Computed values

Q: What does r2SCAN give for InPS2Se2 (C2) (remark: doubtful: it includes the strain energy of another functional's geometry)?
A: The formation energy per atom is -0.43 eV atom⁻¹.

Task: estimate the SevenNet-0 (machine-learned potential) result for ZnGaBi (F-43m).
Answer: formation energy per atom 0.09 eV atom⁻¹

Q: What does optB88-vdW give for Sn6Ge2TeSe7 (I4/mmm) (remark: doubtful: it includes the strain energy of another functional's geometry)?
A: The formation energy per atom is -0.40 eV atom⁻¹.

Task: estimate the r2SCAN result for galena (PbS).
Answer: formation energy per atom -0.68 eV atom⁻¹
Experiment gives it a formation enthalpy of -24 kcal/mol, or -0.52 eV/atom (galena, 298 K).

Task: estimate the r2SCAN result for Ti2ZrMoC4 (R3m).
Answer: formation energy per atom -0.78 eV atom⁻¹

Q: What does LDA give for Si2GeSn (Fmm2) (remark: doubtful: it includes the strain energy of another functional's geometry)?
A: The formation energy per atom is 0.18 eV atom⁻¹.

Task: estimate the SevenNet-0 (machine-learned potential) result for Co2RuNiCu3 (Amm2).
Answer: formation energy per atom 0.11 eV atom⁻¹

Q: What does PBEsol give for Ba2Al (C2/m)?
A: The formation energy per atom is -0.07 eV atom⁻¹.